Simulation summary

a free-standing (-101) film of 8 cation layers cut from monoclinic (P21/c) HfO2 (with 5 H2O taken up on each face per 35 Å² cell) was studied in LDA on r²SCAN+rVV10 geometries (remark: the same calculation in r2SCAN+rVV10 missed its lab check), where its surface energy (mean of both faces, relative to the crystal and free H2O at 0 K) equals -1.60 J/m² and its energy change from the bare film (per H2O taken up, negative if favorable) equals -1.433 eV. a freestanding ZrO<sub>2</sub> membrane with (001) faces and 2 cation layers, derived from the monoclinic P21/c polymorph (bare) was studied in PBEsol in Quantum ESPRESSO on r²SCAN+rVV10 geometries (remark: not checked against measurements; it may have no barrier to the lower form; only metastable), where its surface energy (mean of both faces) equals 1.74 J/m². Within r²SCAN+rVV10, a freestanding Hf<sub>0.5</sub>Zr<sub>0.5</sub>O<sub>2</sub> membrane with (001) faces and 6 cation layers, derived from the monoclinic P21/c polymorph (Hf and Zr in alternate planes, with 1 HCl taken up on each face per 27 Å² cell) (remark: not checked against measurements) is found to have a surface energy (mean of both faces, relative to the crystal and free HCl at 0 K) of 0.59 J/m², an energy relative to the bulk monoclinic (P21/c) phase and free HCl at 0 K of 165.0 meV per cation, an energy of the crystal that it was cut from relative to the bulk monoclinic (P21/c) phase of 0.4 meV per cation and an energy change from the bare film (per HCl taken up, negative if favorable) of -2.208 eV.